## TaMoSe2Te2 (P-6m2), neutral Mo-on-Ta antisite defect, 24-atom supercell
rev-vdW-DF2 results
remark: doubtful
DOS within ~0.4 eV of EF: 0.414 states/eV per atom

## Ta2NbC2Si (I4mm), Hf-for-Nb substitution, 1 in every 5 substituted
r2SCAN meta-GGA results
DOS within ~0.4 eV of EF: 0.283 states/eV per atom

## Nb8C7N (P-3m1)
DFT (PBEsol) results
DOS within ~0.4 eV of EF: 0.461 states/eV per atom

## Sn3Ge5 (P-43m), neutral Sn vacancy, 32-atom cell
optB88-vdW results
DOS within ~0.4 eV of EF: 0.288 states/eV per atom